Calculated properties

We ran GLLB-SC on rhombohedral LiInPI [R3m] (under 1 GPa) (remark: doubtful) and found that its m<sub>h</sub>* (harmonic average over directions) is 0.422 m_0.
When beta-trisilicon tetranitride [P6<sub>3</sub>/m] (+3% equibiaxial strain in (11-20), other strain components zero) is calculated with GFN1-xTB (tight binding), the m<sub>h</sub>* (harmonic average over directions) is 1.761 m_0, the energy relative to the unstrained structure is 27.60 meV per atom and the mean in-plane stress (negative in compression) is 12.25 GPa.
We ran PBE on marcasite-type iron diphosphide [Pnnm] (remark: doubtful) and found that its m<sub>h</sub>* (harmonic average over directions) is 1.669 m_0.
We ran PBEsol+D3(BJ) on monoclinic SiGe<sub>5</sub>N<sub>8</sub> [Pm] ((001) biaxial strain, ε = -3%) (remark: doubtful) and found that its m<sub>h</sub>* (harmonic average over directions) is 3.381 m_0.
We ran SCAN on tetragonal lead zirconate titanate 50/50 [I4mm] and found that its m<sub>h</sub>* (harmonic average over directions) is 0.520 m_0.
When tetragonal Fe<sub>2</sub>Si<sub>3</sub> [P-4c2] (+0.75% axial strain in the [100] direction) is calculated with PBEsol (remark: doubtful: the gap is so narrow that the bands may be inverted), the m<sub>h</sub>* (harmonic average over directions) is 0.576 m_0.
We ran r2SCAN on monoclinic YInB<sub>2</sub>N<sub>4</sub> [Cm] (remark: doubtful) and found that its m<sub>h</sub>* (harmonic average over directions) is 1.311 m_0.
When tetragonal Pb<sub>2</sub>TiHfO<sub>6</sub> [P4/mmm] (under 2 GPa) is calculated with PBEsol, the m<sub>h</sub>* (harmonic average over directions) is 0.417 m_0.